Ce3GaN [Pm-3m, no. 221] by r²SCAN (remark: doubtful; without LO-TO splitting) -> highest-frequency Γ mode without LO–TO splitting 361 cm⁻¹
Ag4Br5Na [I4/mmm, no. 139], +1.6% equibiaxial strain in (001), other strain components zero by r²SCAN (remark: without LO-TO splitting) -> highest-frequency Γ mode without LO–TO splitting 156 cm⁻¹